Calculated properties

At the TASK level, Mn2GeTe4 (I-42m) shows a total magnetic moment per atom of 0.00 μ_B/atom.
At the LDA level, MnAuS$_{2}$ (R$\bar{3}$m) (on the lattice of AuCoS2) shows a total magnetic moment per atom of 0.50 μ_B/atom.